DFT results

F3HMn2 (space group P42/m, tetragonal) by DFT-r2SCAN → max. atomic moment 4.21 Bohr magnetons, magnetization 0.00 T, energy gain of the FM state over the most stable alternative spin configuration -71 meV per magnetic atom
Sc5Sb4Se (space group I4/m) by DFT-r2SCAN → formation energy from the elements -1.26 eV/atom
Cd2MgTe3 (space group Cc, monoclinic) by DD-r2SCANH with spin-orbit coupling → smallest vertical gap relative to the band gap Eg, both from DD-r2SCANH 0.00 eV
Hg3O4W (space group C2/c, monoclinic) by r2SCAN+U → net magnetization 0.00 Bohr magnetons per atom
Cd3HgK2Te5 (space group P-1, triclinic) by DFT-r2SCAN → calculated VBM–CBM gap 2.02 eV
CuGa2Nb (space group P4/mmm, tetragonal) by DFT-r2SCAN → compression modulus 152 GPa
chalcopyrite GaAlAs2 (space group I-42d) by DFT-HSE06 → net magnetization 0.00 Bohr magnetons per atom
AlGeSc (space group Cmcm, orthorhombic) by DFT-r2SCAN → net magnetization 0.00 Bohr magnetons per atom
ScC2O4N2H4F (space group P4/n) by HSE06, of the electrons alone, at long wavelengths → refraction index 1.520, optical birefringence 0.201
AlCr2Nb3O12 (space group P2/c, monoclinic) by DFT-r2SCAN → max. atomic moment 2.39 Bohr magnetons, magnetization 0.00 T, energy gain of the FM state over the most stable alternative spin configuration -2 meV per magnetic atom
Rb2LiSbF6 (space group Fm-3m) by rev-vdW-DF2 → crystal density 4.28 g/cm3, formation energy ΔEcp relative to the most competing phases 56 meV/atom
Fe3Si (space group Pm-3n, cubic), (310) facet by DFT-r2SCAN → specific surface energy 2.30 J m-2
B2Be2O5 (space group Cmc21, orthorhombic) by DFT-r2SCAN → net magnetization 0.00 Bohr magnetons per atom
AgBa4Hf2Nb4O24Rb3Zr2 (space group Cmm2, orthorhombic) by DFT-r2SCAN → compression modulus 176 GPa
H3ReV5 (space group Cm, monoclinic) by DFT-r2SCAN → current spin polarization (I_maj − I_min)/(I_maj + I_min) 0.00 %, minimum plasma frequency over all directions 3.55 eV, largest plasma energy ħω_p along any direction 4.01 eV, ρ × λ 20.1 10⁻¹⁶ Ω m², resistivity × electron MFP, best axis 17.8 10⁻¹⁶ Ω m², resistivity times electron mean free path along the axis where the product is largest 23.5 10⁻¹⁶ Ω m²
BaO8Re2 (space group P31m, trigonal) by DFT-r2SCAN → formation energy from the elements -2.21 eV/atom